DFT results

Formula	Space group	System	Theory	Remark	Result
Ag5Cl3IBr	Imm2, #44	-	GGA-PBE	-	reciprocal of the direction-averaged inverse hole effective mass 0.652 m₀
ordered Sb2Se1.5S1.5	P2/m, #10	nanosheet, layer number N = 1	r2SCAN+rVV10	-	cleavage energy E_cl 0.30 J/m^2
TaWMo2Se8	P3m1	Bi substituting for Se (site 5 of 8), 1 in 24	PET-MAD-S 1.6 (machine-learned potential)	doubtful: it includes the strain energy of another functional's geometry	substitutional energy 2.17 eV
Sb2GaAl2As5	Cm, #8	-	GGA-PBEsol	-	average distance between Sb and its 4 nearest neighbours 2.787 Å
AcH2	Fm-3m	(111) surface, 10.1 Å film	r2SCAN+rVV10	-	workfunction 2.39 eV
ZrNbCN	P4/mmm	-	r²SCAN	-	unit-cell edge length a 3.194 Å; length of lattice vector c 4.587 Å
SnSiGe2	P-4m2	B substituting for Si, 12.5% B	AM05	-	calculated HOMO-LUMO energy gap ΔE_HL 0.000 eV
ordered InSe0.5S0.5	P3m1, #156	-	PBE+D3(BJ)	-	mean atomic volume 27.5 A^3/atom